* aqueous conversion of [Ce(C2H3O2)2(OH)(H2O)3] (square antiprismatic, doublet, ligand bound by 4 carboxyl O) to [Ce(C2H3O2)2(OH)(H2O)4] (capped square antiprismatic, doublet, ligand bound by 4 carboxyl O), balanced by liquid water; ligand, in any protonation state: acetate: ωB97M-V/SMD//B3LYP-D4 with 12 explicit outer waters and a learned potential's vibrations (remark: not checked against measurements; unsure by about 10 kJ/mol) standard Gibbs energy change (ΔG°, 25 °C) 1.0 kJ mol⁻¹
* α-cristobalite SiO2(101) with 4.9 single silanols per nm², band of the O-H stretch of weakly hydrogen-bonded OH bonded to Si (the 2nd highest in wavenumber of 3 such; one mode per cell) at the reacting site after the step Zr-O-H* + HfCl4 → Zr-O-HfCl3* + HCl (earlier: ZrCl4 binds at O-H and loses Cl as HCl, then H2O replaces the grafted group's Cl with OH, releasing HCl (three times)), 1.6 nm² cell: PBEsol (remark: not checked against measurements; the product may have lower forms; rough, from few k-points) in-plane infrared intensity I_x + I_y per cell 500 km/mol
* MgZnSe2 (P-4m2), Pt on Mg's site, an ordered alloy: HSE06 r_min(Pt–Se), charge state q = -2 2.39 Å, displacement of Pt from the lattice site in charge state -2 1.03 Å
* SiHCl3 on NiSi(111) (Ni/Si termination) precovered by N,N′-dimethylacetamidinate at 1.9 per nm², 1.54 nm² cell, Me-amd: N,N'-dimethylacetamidinate: RPBE//rev-vdW-DF2 (remark: the same calculation in rev-vdW-DF2 missed its lab check on clean surfaces; the clean surface's cell may differ in width) adsorption energy difference from the bare surface (positive if weaker) 0.10 eV
* a-In-Ga-O (cation ratio In:Ga = 3:1), O atom (bonded to 4 In; 2.52 Å from the defect) at interstitial H (charge -1; as H on metal; nearest metals In at 1.8 Å, Ga at 2.1 Å, In at 2.7 Å, In at 2.9 Å and In at 3.3 Å): r2SCAN (remark: not checked against measurements; a learned potential made the glass; usually not the lowest form at this charge; without the cell's charged background, about 0.2 eV higher per unit of positive charge; with the core hole its sign may differ) initial-state O 1s core-level binding energy shift relative to the O average in the defect-free film -0.29 eV, initial-state ΔBE(O 1s) vs. the same atom without the defect -0.42 eV
* amorphous In-Ga-Zn-O (In:Ga:Zn = 5:1:3), O atom (bonded to 3 In and 1 Ga; to 2 In and 1 Ga without the defect; 2.84 Å from the defect) at interstitial H (charge -1; as H on metal; nearest metals Zn at 1.7 Å, In at 1.9 Å, In at 2.7 Å, In at 3.3 Å and Ga at 3.3 Å): HSE06 on r²SCAN geometries (remark: such values missed their lab check; a learned potential made the glass; usually not the lowest form at this charge) nuclear quadrupole coupling constant C_Q of ¹⁷O 4.37 MHz
* 4H-SiC(0001), with one OH on each top Si atom, ordered monolayer of the silanetriol C7H10O3Si (O-H* + R-Si(OH)3 → O-Si(OH)2R* + H2O, R = benzyl), 4.07 molecules per nm², 2 per cell: rev-vdW-DF2 (remark: on the hexagonally stacked one of this polytype's two terraces; the silanes aren't cross-linked) mean number of adsorbate–substrate bonds 1 per molecule, average Si(molecule)–O(surface) bond distance 1.66 Å
* amorphous Ga2O3 (a-Ga2O3), O atom (bonded to 3 Ga at 1.84 to 1.96 Å), pristine, quenched model 8: LAK on r²SCAN geometries (remark: such values missed their lab check; a learned potential made the glass) nuclear quadrupole coupling constant C_Q of ¹⁷O 2.76 MHz
* Nb4N3 (I4/mmm, No. 139), vanadium diffusion via vacancies, occupying the Nb lattice site, associated with a missing Nb atom: PBEsol on r²SCAN geometries (remark: the same calculation in r2SCAN missed its lab check) Q at fixed vacancy concentration 3.19 eV
* zinc-blende Si0.5Ge0.5 (F-43m, No. 216), Si vacancy next to P substituting for Si, ordered alloy, total magnetic moment 0 μB for q = +1 and 1 μB for q = 0: DD-r²SCAN (remark: the same atoms are lower as another defect; the spin is unsure; a lower electronic state was found; such values missed their lab check) vertical photoluminescence energy for electron capture at charge +1 0.88 eV, vertical optical transition energy for hole ionization at q = +1 0.22 eV
* monolayer Ga2Se2Te in the α-In2Se3 structure with atomic sequence Se–Ga–Te–Ga–Se from bottom to top, octahedral-metal form with centred middle anion (AbCaB), at the polar phase's lattice: LDA (remark: not checked against measurements; rough, as the gap is nearly or fully closed; the gap closes away from the polar form, so it's sensitive to the k-mesh; the polar form is unstable) total energy minus that of the polar structure 25.14 meV per 5-atom cell
* HfSiO4 (I41/amd), La on Hf's site next to Si on Hf's site, charge -2, C1 symmetry, atom: the defect's Si, with 3 O as neighbours: r2SCAN on-site force constant along the stiffest axis (all other atoms fixed) 25.4 eV/Å², middle eigenvalue of the on-site force-constant matrix with all other atoms held fixed 16.8 eV/Å², on-site IFC (softest axis, other atoms fixed) 14.6 eV/Å²